An iron dopant on an antimony site in tetradymite-type Sb2SeTe2 (substitution level 1/14) was studied in HSE06, where its net spin moment of the cell equals 5 μB and its largest spin moment on one atom equals 3.567 μB.
A phosphorus dopant on an oxygen site (site 3 of 4) in orthorhombic La3AlO6 in No. 36 (substitution level 1/24) was studied in r²SCAN+rVV10, where its net spin moment of the cell equals 1 μB and its largest spin moment on one atom equals 0.406 μB.
P substituting for O in Li5AuO4 in C2/m (1 in 16) was studied in r2SCAN, where its net spin moment of the cell equals 1 μB and its largest spin moment on one atom equals 0.407 μB.
A molybdenum dopant on a tantalum site in monoclinic gadolinium tantalate in No. 13 (with 12.5% molybdenum) was studied in PBEsol+SOC (remark: doubtful), where its net spin moment of the cell equals 56.63 μB, its largest spin moment on one atom equals 6.749 μB and its largest orbital moment on one atom, in size equals 0.046 μB.
A calcium dopant on a potassium site in tetragonal potassium niobate in No. 99 (with 25% calcium) was studied in LDA (remark: doubtful), where its net spin moment of the cell equals 0.002 μB and its largest spin moment on one atom equals 0.000 μB.
Within r²SCAN+D3(BJ), a palladium dopant on an aluminum site in calcium titanate-type magnesium aluminate (substitution level 1/12) is found to have a net spin moment of the cell of 1 μB and a largest spin moment on one atom of 0.600 μB.
Within r2SCAN, a neutral strontium vacancy defect in trigonal SrInP in No. 156 (27 atoms per supercell) (remark: doubtful) is found to have a net spin moment of the cell of 0.250 μB and a largest spin moment on one atom of 0.030 μB.
Within WC, a tantalum dopant on a chromium site in C40 chromium disilicide (substitution level 1/9) (remark: doubtful) is found to have a net spin moment of the cell of 0.274 μB and a largest spin moment on one atom of 0.092 μB.